Computed values

We ran GGA-PBEsol on Cu2In2TeSeS2 (space group P1) and found that its ρ is 5.524 g/cm^3, its average nearest-neighbor distance ⟨d<sub>NN</sub>⟩ is 2.381 Å, its cell length a is 7.005 Å, its length of lattice vector b is 7.015 Å, its lattice constant c is 8.127 Å and its average distance from Se to its 4 nearest neighbors is 2.539 Å.